With r²SCAN+rVV10, we obtain for KHgInCl6 (P-31c) an effective mass of holes in the a–b plane of 7.2 mₑ.

With r²SCAN+rVV10, we obtain for NbCs2Cl6 (I4/mmm, no. 139) an effective mass of holes in the a–b plane of 6.9 mₑ.

With r²SCAN+rVV10, we obtain for C18H12Br2O2 (P21, no. 4) a m* of holes at 3° from the a-axis of 3.5 mₑ, a hole effective mass along the b axis of 12 mₑ and a hole effective mass at 3 degrees from the direction perpendicular to the ab plane of 17 mₑ.

Calculations on Na2SnGe2O6(OH)2 (P-1) with DFT-r2SCAN yield a hole effective mass m_h* at 19° from [010] of 7.6 mₑ and an effective mass of holes at an angle of 21° to [1−10] of 16 mₑ.

With r²SCAN+rVV10, we obtain for C7H7N5O2S (P-1, no. 2) an effective mass of holes at an angle of 23° to [110] of 2.0 mₑ, an effective mass of holes at an angle of 6° to [01−1] of 5.6 mₑ and an effective mass of holes at an angle of 9° to [1−1−1] of 20 mₑ.

With r²SCAN+rVV10, we obtain for C12H8Eu2N4O14 (C2/c, no. 15) a hole band mass in a direction inclined at 2° to [001] of 2.1 mₑ, a hole effective mass along the b axis of 10 mₑ and an effective mass of holes at 2° to the bc-plane normal of 18 mₑ.

With DFT-r2SCAN, we obtain for PtFr3O4 (I4/mmm, no. 139) an effective mass of holes in the a–b plane of 7.7 mₑ and a hole effective mass along c of 4.9 mₑ.

Calculations on HfInCuTe3 (Cmcm, no. 63) with r²SCAN+rVV10 yield a hole effective mass along the a axis of 0.14 mₑ, a hole effective mass along c of 0.47 mₑ and a hole effective mass along the b axis of 1.2 mₑ.

With r²SCAN+U, we obtain for URb3I2Br6 (C2/m, no. 12) a hole effective mass along the b axis of 3.6 mₑ, a hole band mass in a direction inclined at 3° to [001] of 8.6 mₑ and an effective mass of holes at 3° to the bc-plane normal of 30 mₑ.

Calculations on YCsSe2 (P63/mmc, no. 194) with r²SCAN+rVV10 yield an effective mass of holes in the a–b plane of 0.65 mₑ and a hole effective mass along c of 27 mₑ.

Calculations on VCaP2O7 (P-1, no. 2) with r²SCAN+U yield a hole effective mass along the b axis of 35 mₑ.

Calculations on CsCmNb2O7 (Pmc21, no. 26) with DFT-r2SCAN yield a hole effective mass along the b axis of 3.3 mₑ and a hole effective mass along c of 5.9 mₑ.

Calculations on Ag2GaCrF8 (Cmmm) with r²SCAN+U yield a hole effective mass along the a axis of 2.6 mₑ and a hole effective mass along c of 4.2 mₑ.

With r²SCAN+rVV10, we obtain for MnCe2Tl2Se6 (C2/m, no. 12) an effective mass of holes at an angle of 10° to [101] of 1.7 mₑ, a hole effective mass along the b axis of 3.9 mₑ and an effective mass of holes at an angle of 18° to [10−1] of 7.0 mₑ.

Calculations on Ca2SiS8O28 (P21/c) with DFT-r2SCAN yield a hole effective mass along the a axis of 3.3 mₑ.

Calculations on Nb2SrO4 (Pbcm, no. 57) with DFT-r2SCAN yield a hole effective mass along the a axis of 0.62 mₑ, a hole effective mass along c of 0.66 mₑ and a hole effective mass along the b axis of 0.82 mₑ.

Calculations on NdNaSeS (R3m, no. 160) with r²SCAN+rVV10 yield an effective mass of holes in the a–b plane of 1.0 mₑ and a hole effective mass along c of 1.9 mₑ.

Calculations on MoNbS4 (Pm, no. 6) with r²SCAN+rVV10 yield a hole effective mass along the b axis of 0.74 mₑ, a hole effective mass along the a axis of 0.75 mₑ and a hole effective mass m_h* normal to the (001) plane of 9.8 mₑ.

Calculations on KNa2P3O6N3H3·2H2O (P-1, no. 2) with DFT-r2SCAN yield an effective mass of holes at an angle of 5° to [110] of 33 mₑ.

Calculations on C8H5ClN2O2 (P21/c, no. 14) with r²SCAN+rVV10 yield a hole effective mass along the b axis of 13 mₑ and a hole effective mass along the a axis of 20 mₑ.

With r²SCAN+rVV10, we obtain for Cs2ScInBr6 (R-3) an effective mass of holes in the a–b plane of 0.76 mₑ and a hole effective mass along c of 0.86 mₑ.

Calculations on C15H18N2O2S (P-1, no. 2) with r²SCAN+rVV10 yield an effective mass of holes at an angle of 24° to [10−1] of 9.9 mₑ, an effective mass of holes at an angle of 3° to [101] of 20 mₑ and a hole effective mass at 13° from the normal to the ac plane of 29 mₑ.

Calculations on CH6N2OS (P21/c, no. 14) with r²SCAN+rVV10 yield an effective mass of holes at an angle of 14° to [101] of 22 mₑ, a hole effective mass along the b axis of 22 mₑ and an effective mass of holes at an angle of 2° to [10−1] of 24 mₑ.

Calculations on NpS2O8 (C2/m, no. 12) with DFT-r2SCAN yield a hole effective mass along c of 2.0 mₑ and an effective mass of holes normal to the (100) plane of 37 mₑ.

Calculations on ZnTm2S4 (Pnma, no. 62) with DFT-r2SCAN yield a hole effective mass along the a axis of 0.55 mₑ, a hole effective mass along the b axis of 0.95 mₑ and a hole effective mass along c of 1.1 mₑ.

With r²SCAN+U, we obtain for MgCrSiO5 (C2/c) a hole effective mass along c of 0.75 mₑ, an effective mass of holes normal to the (100) plane of 12 mₑ and a hole effective mass along the b axis of 20 mₑ.

With r²SCAN+rVV10, we obtain for AgScSnTe3 (Cmcm) a hole effective mass along the a axis of 0.21 mₑ, a hole effective mass along the b axis of 0.68 mₑ and a hole effective mass along c of 0.85 mₑ.

With DFT-r2SCAN, we obtain for MnSrAsF (P4/nmm, no. 129) an effective mass of holes in the a–b plane of 0.44 mₑ.

With r²SCAN+rVV10, we obtain for C16H14Br2S2 (P1, no. 1) a hole effective mass m_h* at 11° from [010] of 1.4 mₑ and an effective mass of holes at 18° to the bc-plane normal of 9.6 mₑ.

With DFT-r2SCAN, we obtain for PdMgCuO4 (Imma, no. 74) a hole effective mass along c of 3.0 mₑ, a hole effective mass along the b axis of 8.0 mₑ and a hole effective mass along the a axis of 9.3 mₑ.

With r²SCAN+U, we obtain for WTaMg2O6 (R3, no. 146) an effective mass of holes in the a–b plane of 18 mₑ and a hole effective mass along c of 40 mₑ.

Calculations on Ra3HgNb2O9 (P-3m1) with DFT-r2SCAN yield an effective mass of holes in the a–b plane of 0.82 mₑ and a hole effective mass along c of 0.94 mₑ.